Computed values

Q: What does vdW-DF3-opt2 give for TiPdPtTe3Se3 (R3) (remark: doubtful: it relaxed to a cell whose proportions differ from the given one's by over 8%)?
A: The energy of formation is -0.45 eV/atom.

Q: What does rev-vdW-DF2 give for CuAu-type copper indium telluride (remark: doubtful: it includes the strain energy of another functional's geometry)?
A: The energy of formation is -0.19 eV/atom.
In the lab, CuInTe2 (I-42d) shows a formation enthalpy of -107.1 kJ/mol.

Task: estimate the HSE06+D3(BJ) result for Zn3Sb6Se2S (Cm).
Answer: energy of formation -0.28 eV/atom

Q: What does DFT-LDA give for NbPt (Pmma)?
A: The energy of formation is -0.65 eV/atom.

Q: What does LAK give for In2Ga2P3As (R3m) (remark: doubtful: it includes the strain energy of another functional's geometry)?
A: The energy of formation is -0.45 eV/atom.

Task: estimate the rVV10 result for VMoS4 (Pm).
Answer: energy of formation -0.96 eV/atom

Task: estimate the RPA@r2SCAN result for Cr3Mo2WB6 (C2).
Answer: energy of formation -0.46 eV/atom

Q: What does DFT-LDA give for potassium azide (P4/mmm)?
A: The energy of formation is -0.42 eV/atom.
Measurements on KN3 (I4/mcm) find a formation enthalpy of -0.33 kcal/mol.

Q: What does HSE06 hybrid DFT give for BaSrSe2O8 (R-3)?
A: The energy of formation is -1.70 eV/atom.

Task: estimate the r2SCAN+rVV10 result for ReSn2S2Se4 (P3m1).
Answer: energy of formation -0.31 eV/atom

Task: estimate the PET-OMAD-S (machine-learned potential) result for intermetallic Mg2AuAg (I-4m2).
Answer: energy of formation -0.39 eV/atom

Q: What does DFT-LDA give for Hf2Au2CuZnAl2 (P-4m2) (remark: doubtful: it includes the strain energy of another functional's geometry)?
A: The energy of formation is -0.38 eV/atom.

Q: What does PET-OMat-S (machine-learned potential) give for intermetallic W2IrPt (Cmmm)?
A: The energy of formation is -0.24 eV/atom.

Task: estimate the DFT-LDA result for PtN2O2 (R-3m) (remark: doubtful: it includes the strain energy of another functional's geometry).
Answer: energy of formation -0.47 eV/atom

Q: What does HSE06 hybrid DFT give for intermetallic ZrNiAgAl (P-6m2) (remark: doubtful: it includes the strain energy of another functional's geometry)?
A: The energy of formation is -0.34 eV/atom.

Q: What does SOGGA give for GaB3N2P2 (Imm2) (remark: doubtful: it includes the strain energy of another functional's geometry)?
A: The energy of formation is -0.06 eV/atom.

Task: estimate the r2SCAN meta-GGA result for intermetallic HfCo2Au (P4/mmm).
Answer: energy of formation -0.21 eV/atom

Q: What does r2SCAN meta-GGA give for magnesium beryllium sulfide (MgBe2S3) (Cc)?
A: The energy of formation is -1.33 eV/atom.

Task: estimate the r2SCAN meta-GGA result for ordered Hg0.2Mg0.8S0.4Te0.6 (R3m).
Answer: energy of formation -1.05 eV/atom

Q: What does HSE06 hybrid DFT give for Ti3NbC2N2 (Cmmm) (remark: doubtful: it includes the strain energy of another functional's geometry)?
A: The energy of formation is -1.34 eV/atom.

Task: estimate the vdW-DF-cx result for nickel platinum silicide (Ni3PtSi8) (Pm-3m).
Answer: energy of formation -0.35 eV/atom

Q: What does mBEEF give for Sr2OPo (P4/nmm)?
A: The energy of formation is -2.28 eV/atom.

Task: estimate the PET-OMat-S (machine-learned potential) result for ordered Ta1.5Nb1.5C2 (Amm2).
Answer: energy of formation -0.16 eV/atom

Q: What does DFT-LDA give for ordered TiSe1.75S0.25 (Cm) (remark: doubtful: it includes the strain energy of another functional's geometry)?
A: The energy of formation is -1.16 eV/atom.